DFT results

r²SCAN run on Fr2Li2Hg2TeSe3 (No. 5) finished: average nearest-neighbor distance around Se (CN = 4) = 2.706 Å, average nearest-neighbor distance around Te (CN = 4) = 2.864 Å
HSE run on Li2CdSnTe2Se2 (Fmm2) finished: average nearest-neighbor distance around Se (CN = 4) = 2.594 Å
r²SCAN run on Mg2CdZnSeS3 (Cm) finished: average nearest-neighbor distance around Se (CN = 4) = 2.547 Å, average nearest-neighbor distance around S (CN = 4) = 2.456 Å
HSE run on Cu2Al2Se3S (No. 5) finished: average nearest-neighbor distance around Se (CN = 4) = 2.425 Å, average nearest-neighbor distance around S (CN = 4) = 2.300 Å
HSE run on Li2InAlSe3S (Cm) finished: average nearest-neighbor distance around Se (CN = 4) = 2.515 Å, average nearest-neighbor distance around S (CN = 4) = 2.405 Å
r²SCAN run on MgBe2ZnSe2S2 (No. 3) finished: average nearest-neighbor distance around Se (CN = 4) = 2.362 Å, average nearest-neighbor distance around S (CN = 4) = 2.278 Å
r²SCAN run on PbCd4Te4Se (Imm2) finished: average nearest-neighbor distance around Se (CN = 4) = 2.802 Å
r²SCAN run on Mg2Zn4Se3S2Te (No. 1) finished: average nearest-neighbor distance around Se (CN = 4) = 2.504 Å
r²SCAN run on Ag4Ti2SeSTe4 (No. 8) finished: average nearest-neighbor distance around Se (CN = 4) = 2.571 Å, average nearest-neighbor distance around S (CN = 4) = 2.462 Å
r²SCAN run on Be3Zn3Te4Se2 (No. 1) finished: average nearest-neighbor distance around Se (CN = 4) = 2.377 Å
r²SCAN run on AuAlSeS (No. 2) finished: average nearest-neighbor distance around Se (CN = 4) = 2.498 Å
HSE run on Mg4STeSe2 (No. 38) finished: average nearest-neighbor distance around Se (CN = 4) = 2.592 Å
r²SCAN run on K4Na2Li2Te3Se (Fmm2) finished: average nearest-neighbor distance around Se (CN = 4) = 2.819 Å
HSE run on MgZn4Se3Te2 (No. 8) finished: average nearest-neighbor distance around Se (CN = 4) = 2.514 Å
r²SCAN run on Ag2Al2SeS3 (No. 5) finished: average nearest-neighbor distance around Se (CN = 4) = 2.529 Å, average nearest-neighbor distance around S (CN = 4) = 2.411 Å
HSE run on MgHgTeSe (Cm) finished: average nearest-neighbor distance around Se (CN = 4) = 2.639 Å, average nearest-neighbor distance around Te (CN = 4) = 2.807 Å
r²SCAN run on In2LuAlSe5S (No. 1) finished: average nearest-neighbor distance around Se (CN = 4) = 2.728 Å
r²SCAN run on MgZn2STeSe (No. 5) finished: average nearest-neighbor distance around Se (CN = 4) = 2.491 Å, average nearest-neighbor distance around Te (CN = 4) = 2.644 Å
HSE run on Mg2Hg2SeS3 (No. 6) finished: average nearest-neighbor distance around Se (CN = 4) = 2.586 Å, average nearest-neighbor distance around S (CN = 4) = 2.522 Å
HSE run on Cd4Se2STe (Pm) finished: average nearest-neighbor distance around Se (CN = 4) = 2.669 Å, average nearest-neighbor distance around S (CN = 4) = 2.593 Å
HSE run on MgCd5S4Se2 (Cm) finished: average nearest-neighbor distance around Se (CN = 4) = 2.627 Å
r²SCAN run on Mg2Cd2SeS3 (P1) finished: average nearest-neighbor distance around Se (CN = 4) = 2.619 Å
r²SCAN run on Mg4Zn2S4TeSe (No. 8) finished: average nearest-neighbor distance around Se (CN = 4) = 2.533 Å, average nearest-neighbor distance around Te (CN = 4) = 2.689 Å